Calculated properties

At the r²SCAN with independent particles and HSE06's gap, at 589 nm level, wurtzite-derived MgGeN2 shows a birefringence at 589 nm (if below the direct band gap) of 0.026 and an index of refraction at λ = 589 nm (if hν is below the direct bandgap) of 2.14. According to GGA-PBEsol, LaPd4Sn12 in #204 has a theoretical density of 8.02 g cm⁻³, an energy relative to the most stable decomposition products of 45 meV per atom and a total density of states (TDOS) at EF of 0.47 per eV per atom. At the r²SCAN level, C40 NbSi2 shows a net magnetic moment μ of 0.00 μB/atom. At the r²SCAN with the coupling to phonons level, Ru2Si in #62 shows a Sommerfeld coefficient γ (r2SCAN, SOC-corrected where applicable) of 7.22 mJ/(mol K²). At the DD-r²SCANH with spin-orbit coupling level, Ag3VO4 in #15 shows a theoretical energy band gap of 2.33 eV. According to r²SCAN, YPt2Si in #62 has an rms Fermi velocity of 3.72 10⁵ m/s, an a-axis plasma energy ħω_p of 2.29 eV, a b-axis plasma energy ħω_p of 3.07 eV and a ħω_p,c of 2.99 eV. According to r²SCAN, Li3MgZn in #160 has a net magnetic moment μ of 0.00 μB/atom. At the r²SCAN+rVV10 level, a (11-23)-oriented surface of Ta8Os in #148 shows a surface energy of 3.02 J m⁻². At the r²SCAN+D4 level, Y2Te5 in #63 shows a shear modulus of 24 GPa and an E of 61 GPa. According to HSE06+D3, SiAs2Te4 in #166 has a net magnetic moment μ of 0.00 μB/atom. At the r²SCAN level, a (001)-oriented surface of LuZnGaO4 in #10 shows an ionisation energy of 6.67 eV. At the r²SCAN level, Ruddlesden-Popper Sr2CoO4 shows a maximum on-site magnetic moment of 1.81 μ_B, a spontaneous magnetization of 0.28 T and a modulus of the electron spin polarization P(EF) of 64 %. At the Boltzmann equation in r²SCAN level, Ba2SrTeO6 in #12 (temperature: 300) shows an orientationally averaged κ_lat at 300 K from r2SCAN of 0.991 W/m·K, a smallest principal value of the lattice thermal conductivity tensor at 300 K from the Boltzmann transport equation with r²SCAN of 0.98 W/m·K, a highest-to-lowest directional ratio of lattice thermal conductivity κl at 300 K obtained by solving the BTE with r2SCAN force constants of 1.03, an average phonon broadening relative to mode frequency at 300 K from the BTE with the r2SCAN functional of 6.51 % and a fractional contribution of intermode tunnelling to κph at T = 300 K from the phonon Boltzmann equation in r2SCAN of 30.33 %. At the r²SCAN level, Pt3CuZn4 in #139 shows a shear modulus of 63 GPa and an E of 170 GPa. According to r²SCAN, CdBe3Te4 in #215 has a theoretical density of 5.26 g cm⁻³, an energy relative to the most stable decomposition products of 65 meV per atom and an E_coh of 3.12 eV/atom. At the r²SCAN level, Y3FeGe3 in C2/m shows a shear modulus of 60 GPa and an E of 145 GPa.